rhombohedral LiHf3N4 (space group R-3m, #166) by DFT (r2SCAN) => surface energy for the energetically favored orientation and termination 0.79 J/m2, Φ (lowest-energy face, lowest-energy termination) 2.82 eV
trigonal Sc2ZrN3 (space group P-3m1, #164) by DFT (r2SCAN) => surface energy for the energetically favored orientation and termination 1.47 J/m2, Φ (lowest-energy face, lowest-energy termination) 2.15 eV
rhombohedral Ac2AsSe (space group R-3m, #166) by DFT (r2SCAN) => surface energy for the energetically favored orientation and termination 0.60 J/m2, Φ (lowest-energy face, lowest-energy termination) 2.21 eV
tetragonal La7Al4B36 (space group I4/mmm, #139), element: Al by DFT (r2SCAN) => surface energy for the energetically favored orientation and termination 1.21 J/m2, Φ (lowest-energy face, lowest-energy termination) 4.11 eV, top-view Al coverage of the most stable facet 98 %
monoclinic Ba2Ca13Pt6In3 (space group C2/m, #12) by DFT (r2SCAN) => surface energy for the energetically favored orientation and termination 0.44 J/m2, Φ (lowest-energy face, lowest-energy termination) 2.01 eV
orthorhombic CsRh4GeSiAs (space group Pmmm, #47) by DFT (PBEsol) => surface energy for the energetically favored orientation and termination 0.02 J/m2, Φ (lowest-energy face, lowest-energy termination) 1.94 eV
orthorhombic SrCa3Y2Hf8Cu3Te6 (space group Cmmm, #65) by DFT (r2SCAN) => surface energy for the energetically favored orientation and termination 0.06 J/m2, Φ (lowest-energy face, lowest-energy termination) 2.60 eV
orthorhombic CaY14HfON15 (space group Pmma, #51) by r2SCAN+rVV10 => surface energy for the energetically favored orientation and termination 0.92 J/m2, Φ (lowest-energy face, lowest-energy termination) 1.26 eV
hexagonal K2Ta3Se6 (space group P-62m, #189) by DFT (r2SCAN) => surface energy for the energetically favored orientation and termination 0.27 J/m2, Φ (lowest-energy face, lowest-energy termination) 2.19 eV
YO (space group R-3m) by DFT (r2SCAN) => surface energy for the energetically favored orientation and termination 1.06 J/m2, Φ (lowest-energy face, lowest-energy termination) 3.68 eV
orthorhombic Cs2ZnInBi2 (space group Ibam, #72) by r2SCAN+rVV10 => surface energy for the energetically favored orientation and termination 0.16 J/m2, Φ (lowest-energy face, lowest-energy termination) 1.41 eV
CsSc6Fe2Os2Te2 (space group P4/mmm) by DFT (r2SCAN) => surface energy for the energetically favored orientation and termination 0.24 J/m2, Φ (lowest-energy face, lowest-energy termination) 1.05 eV
trigonal BaPt3Sb2 (space group P-3m1, #164) by DFT (r2SCAN) => surface energy for the energetically favored orientation and termination 0.57 J/m2, Φ (lowest-energy face, lowest-energy termination) 4.48 eV
BaLa9As8SeS (space group R3m) by r2SCAN+rVV10 => surface energy for the energetically favored orientation and termination 1.32 J/m2
tetragonal Ba4Hf2TaO10 (space group I4/mmm, #139) by DFT (r2SCAN) => surface energy for the energetically favored orientation and termination 0.50 J/m2, Φ (lowest-energy face, lowest-energy termination) 2.26 eV
triclinic Ba3Sr2Sc4NbO13 (space group P-1, #2) by DFT (r2SCAN) => surface energy for the energetically favored orientation and termination 0.66 J/m2